Calculated properties

crystal, case, theory, remark, etch product desorption energy [eV]
β-ZrF₄(100) decorated with a single ZrF₄ unit, "reaction ZrCl2* + 2 F* → ZrF2Cl2(g) at the added Zr atom (originally bonded to 6 F), 1.54 nm^2 surface supercell", r2SCAN+rVV10, not checked against measurements, 1.87